full-Heusler Ni2MnSb | GGA-PBEsol | heat of formation -0.12 eV/atom
NbTiO4 (No. 123), uniaxial strain ε = +1.6% along [001] | WC | net magnetic moment μ 0.16 μB per atom
ordered Sc0.5Al0.5N (No. 156) | HSE | calculated band gap 4.53 eV
Mo3ReS8 (No. 187), (0001) biaxial strain, ε = -1% | PBE+D3(BJ) | volume per atom 16.9 A^3/atom